Computed values

[r2SCAN] Na4AgAuAs2 (space group C2/m): electron density of states mass = 0.55 m_e, effective density of conduction states at 300 K = 1e+19 per cm³, distance to the next conduction band = 0.19 eV, hole mass = 0.43 m_e, hole density of states mass = 2.2 m_e, effective density of valence states at 300 K = 8.3e+19 per cm³